Formula, Symmetry, expt., Method, Result
titanium tungsten oxide (TiW2O6), "Pbcn, #60", -, DFT (r2SCAN), calculated density 8.82 g/cm3; formation energy ΔE_cp relative to the most competing phases 79 meV per atom; E_coh per atom 6.62 eV/atom
yttrium bismuth oxide (YBiO4), "P2/c, #13", -, DFT (r2SCAN), calculated density 7.61 g/cm3; formation energy ΔE_cp relative to the most competing phases -7 meV per atom; E_coh per atom 5.14 eV/atom
Ag6GaGe9As12, "I-4, #82", -, DFT (r2SCAN), calculated density 6.11 g/cm3; formation energy ΔE_cp relative to the most competing phases 39 meV per atom; E_coh per atom 3.23 eV/atom; electronic DOS g(E_F) 0.14 per eV per atom
intermetallic TbMgPd, "P-62m, #189", -, DFT (r2SCAN), calculated density 7.42 g/cm3; formation energy ΔE_cp relative to the most competing phases -14 meV per atom; electronic DOS g(E_F) 0.80 per eV per atom
manganese iron niobium oxide (Mn2FeNbO6), "R3, #146", -, r²SCAN+U+rVV10, calculated density 5.32 g/cm3; formation energy ΔE_cp relative to the most competing phases 32 meV per atom
intermetallic Cs2Sr7, "P-3m1, #164", -, r²SCAN+rVV10, calculated density 2.62 g/cm3; E_coh per atom 1.65 eV/atom; electronic DOS g(E_F) 0.639 per eV per atom
magnesium dodecaboride, "Fm-3m, #225", MgB12 (phase not stated): density 2.46 g/cm³ (293 K), r²SCAN+rVV10, calculated density 2.51 g/cm3; formation energy ΔE_cp relative to the most competing phases 90 meV per atom; E_coh per atom 5.97 eV/atom
strontium beryllium bismuth hydride (SrBeBiH), "P-3m1, #164", -, DFT (r2SCAN), calculated density 6.22 g/cm3; formation energy ΔE_cp relative to the most competing phases 23 meV per atom; E_coh per atom 3.12 eV/atom
sodium gallium sulfide (NaGa5S8), "P-42m, #111", -, r²SCAN+rVV10, calculated density 3.29 g/cm3; formation energy ΔE_cp relative to the most competing phases 23 meV per atom; E_coh per atom 3.82 eV/atom
cadmium chloride hydroxide, "R-3m, #166", -, r²SCAN+rVV10, calculated density 4.46 g/cm3; formation energy ΔE_cp relative to the most competing phases 81 meV per atom; E_coh per atom 3.21 eV/atom; electronic DOS g(E_F) 0.12 per eV per atom
Ti24Ge5N21, "P-3m1, #164", -, DFT (r2SCAN), calculated density 5.61 g/cm3; formation energy ΔE_cp relative to the most competing phases 27 meV per atom; E_coh per atom 6.34 eV/atom; electronic DOS g(E_F) 0.43 per eV per atom
magnesium nickel tantalum oxide (MgNiTa4O12), "Cmmm, #65", -, PBE0, calculated density 8.12 g/cm3; formation energy ΔE_cp relative to the most competing phases 1 meV per atom
intermetallic TlPb7, "Fm-3m, #225", -, DFT (r2SCAN), calculated density 11.10 g/cm3; formation energy ΔE_cp relative to the most competing phases 2 meV per atom; E_coh per atom 2.72 eV/atom; electronic DOS g(E_F) 0.58 per eV per atom
TlSr2RhNb2O9, P-3m1, -, DFT (r2SCAN), calculated density 7.01 g/cm3; formation energy ΔE_cp relative to the most competing phases 25 meV per atom; E_coh per atom 5.84 eV/atom
intermetallic BaY3Pt4, "Pmmn, #59", -, DFT (r2SCAN), calculated density 10.21 g/cm3; formation energy ΔE_cp relative to the most competing phases 43 meV per atom; E_coh per atom 5.83 eV/atom; electronic DOS g(E_F) 0.58 per eV per atom
LiSc2PSe2, P-3m1, -, r²SCAN+rVV10, calculated density 4.01 g/cm3; formation energy ΔE_cp relative to the most competing phases 9 meV per atom; E_coh per atom 4.95 eV/atom